Computed values

| Crystal | Space group | Case | Theory | Remark | Result |
|---|---|---|---|---|---|
| ordered Ga0.5Al0.5P0.75Sb0.25 | Amm2 | neutral missing P atom (v_P) (site 2 of 2), 32-atom simulation cell | hybrid DFT (HSE06) | doubtful: a hybrid seldom loses a moment, so this one has probably kept a false state from its start | calculated HOMO-LUMO gap 0.000 eV; net spin magnetic moment per cell 0.000 μ_B; maximum atom-resolved spin moment 0.000 μ_B |
| GaCuSi2O6 | R3 | neutral Cu-on-Ga antisite defect (Cu_Ga), 40-atom simulation cell | DD-PBE0 | doubtful: the k-mesh, or the interpolation on it, may be too coarse | calculated HOMO-LUMO gap 0.652 eV |
| ordered GaP0.25As0.5Sb0.25 | Amm2 | neutral missing P atom (v_P), 32-atom simulation cell | hybrid DFT (HSE06) | - | calculated HOMO-LUMO gap 0.000 eV |
| Sn2HfS2Se4 | P3m1 | Cl substituting for S (Cl_S) (next to 3 Hf), 1 out of 8 | HSE06+D3(BJ) | - | calculated HOMO-LUMO gap 0.000 eV |
| tantalum tetratelluride | C2/c | Ir substituting for Ta (Ir_Ta), 1 out of 6 | DFT (LDA) | - | calculated HOMO-LUMO gap 0.000 eV |
| ordered W0.25Mo0.75Se1.25Te0.75 | Pm | neutral missing Se atom (v_Se) (site 3 of 5), 24-atom simulation cell | DFT-PBEsol | - | calculated HOMO-LUMO gap 0.149 eV |
| ordered Hf0.4Zr0.4Ti0.2Se2 | P3m1 | neutral missing Hf atom (v_Hf) (site 2 of 2), 45-atom simulation cell | HSE06+D3(BJ) | - | calculated HOMO-LUMO gap 0.000 eV |
| H2NiC2N4 | Pnnm | Sb substituting for Ni (Sb_Ni), 1 out of 4 | optB88-vdW | - | calculated HOMO-LUMO gap 0.000 eV |